Task: estimate the HSE06-D3(BJ)//r2SCAN+rVV10 result for the etch step *OH + *OH → *O + H2O(g) (H2O forming from OH and a neighbouring OH; once the site has reacted with 2 HF) on pristine (110) facet of rutile-phase SnO2 (supercell cross-section 1.29 nm²) (remark: not checked against measurements; other bonds change too; sensitive to the slab's thickness; the initial surface may have a lower form).
Answer: reaction energy (to the separated products, at the best site found) 2.20 eV

Task: estimate the r2SCAN+rVV10//rev-vdW-DF2 result for N2H4* → NH2NH* + H* on Mo(321) precovered with 3.6 N(CH3)2/nm² (cell cross-section 1.11 nm^2) (remark: not checked against measurements).
Answer: reaction energy relative to isolated adsorbed species, without coadsorbate interactions -1.62 eV

Q: What does optB88-vdW//rev-vdW-DF2 give for the CHCHC* → CHC* + CH* step on a mixed Ru/Si-terminated CsCl-type RuSi(110) slab carrying 14.4 extra Si atoms per nm² (cell cross-section 0.97 nm^2) (remark: not checked against measurements; the surface itself rearranges; an adsorbed state may be short-lived; the products may have a lower form, or attract)?
A: The reaction energy relative to isolated adsorbed species, without coadsorbate interactions is -0.11 eV.

Q: What does rev-vdW-DF2//r2SCAN+rVV10 give for the reaction SnH2* → SnH* + H* (decomposition of an adsorbed fragment; the group's H moves to a surface Si atom that is two bonds from its site) bridging the two atoms of one dimer (Si and Si) on otherwise clean Si0.5Ge0.5(001)-2×1 with its in-plane lattice constant fixed to that of Si (strain −2.0%) (periodic surface cell, 2.36 nm²) (remark: not checked against measurements; one random arrangement of the alloy)?
A: The reaction energy (ΔE_rxn) is -0.73 eV.